First-principles data

tetragonal ordered CsZn₀.₂₅Cd₀.₇₅As (space group I4̄2m) by DFT (LDA) (remark: doubtful: it includes the strain energy of another functional's geometry) → mixing enthalpy with respect to P4/nmm CsCdAs and P4/nmm CsZnAs 8.943 meV per atom